First-principles data

Within LAK, V7Rh (I4/mmm) is found to have a density of states within about 0.2 eV of the Fermi energy of 0.873 states/eV per atom.
Within PET-OMat-S (machine-learned potential), Ti5Mo4 (No. 164) is found to have an average volume per atom of 16.2 Å³ per atom.
Within PBEsol, Hf4MnRh3 (No. 123) (+0.8% uniaxial strain along [110]) is found to have a density of states within about 0.2 eV of the Fermi energy of 0.701 states/eV per atom, an E_strained − E_unstrained of 0.473 meV per atom and a uniaxial tensile stress (negative in compression) of 0.656 GPa.
Within r²SCAN, Nb4C3P (R-3m) is found to have a heat of formation of -0.70 eV per atom.
MoCo3 (No. 166) was studied in BEEF-vdW, where its magnetic moment per atom equals 0.24 μ_B/atom.
Within LDA, Cd3SbBr3 (Pm) (remark: doubtful: it includes the strain energy of another functional's geometry) is found to have a heat of formation of -0.62 eV per atom.
MoPt2S4Te2 (No. 12) was studied in PBEsol (remark: doubtful: it relaxed to a cell whose proportions differ from the given one's by over 8%), where its density of states within about 0.2 eV of the Fermi energy equals 0.316 states/eV per atom, its spin polarization near the Fermi level equals 2.48 % and its largest local magnetic moment (spin contribution) equals 0.857 μB.
Within r²SCAN, SrTeWO6 (No. 143) (on the lattice of BaTeWO6) is found to have a CBM effective mass of 1.93 m0.
BaRhAsO6 (P-31c) was studied in HSE06, where its magnetic moment per atom equals 0.22 μ_B/atom.
Within r²SCAN, Cs2HfI3Cl3 (Fmm2) (remark: doubtful) is found to have a CBM effective mass of 1.41 m0.
Within MACE-MPA-0 (machine-learned potential), PbAg2GeO4 (No. 23) is found to have an average volume per atom of 15.4 Å³ per atom.
ScB3N4 (Cm) was studied in revPBE0, where its computed bandgap equals 3.16 eV.